DFT results

Compound; Space group; Functional; Remark; Mixing energy relative to CsSnBr3 and CsSnCl3 in the Pnma structure [meV atom⁻¹]
ordered CsSnBr0.25Cl2.75; Pm; HSE06; doubtful: the cell and its end members may not have kept one structure; -0.705
Cs2Sn2Br5Cl; Pmc21; Hartree-Fock; doubtful: the cell and its end members may not have kept one structure; 6.783